First-principles data

transition-state theory on HSE06-D3(BJ)//r2SCAN+rVV10 run on a-SiO2 slab with 4.1 surface OH per nm², reaction MoF6 → MoF5* + F* at a full inhibitor layer of trimethoxy(propyl)silane (bound by Si(nPr)(OMe)3 + H* → SiC5H13O2* + CH4O; 2.8 per nm²), cell footprint 1.45 nm², gas pressure set to 10 Pa (remark: not checked against measurements; an inhibitor lifts off the surface, over an unknown barrier; an unconfirmed saddle; includes a rearrangement of the surface; one patch of a glass that a learned potential made; the slab has a lower form; with estimated vibrations) finished: log10 of the rate constant from the adsorbed state in s⁻¹ at 400 °C = 0.1